Simulation summary

- alpha-quartz SiO2 in P3221, Au on Si's site, charge +1, spin 1, about C1 symmetry, nucleus: O with 1 Si at 1.65 Å and 1 Au at 1.87 Å, 1.87 Å from the atom with the most spin, the higher in isotropic coupling's size of 2 such: HSE06 ¹⁷O principal hyperfine coupling constant (smallest in magnitude) 16.2 MHz, ¹⁷O principal hyperfine coupling constant (middle by magnitude) 18.3 MHz, ¹⁷O principal hyperfine coupling constant (largest in magnitude) -72.2 MHz, core correction A1c to the ¹⁷O Fermi-contact hyperfine coupling 25.7 MHz
- m-HfO₂, molybdenum atom occupying a hafnium lattice site, charge -3, spin 1/2, about C1 symmetry, nucleus: O with 3 Hf at 2.08 to 2.14 Å, 2.77 Å from the atom with the most spin: HSE06 (remark: this charge is never the stable one) ¹⁷O principal hyperfine coupling constant (smallest in magnitude) -15.4 MHz, ¹⁷O principal hyperfine coupling constant (middle by magnitude) -15.6 MHz, ¹⁷O principal hyperfine coupling constant (largest in magnitude) -24.8 MHz, core correction A1c to the ¹⁷O Fermi-contact hyperfine coupling 2.00 MHz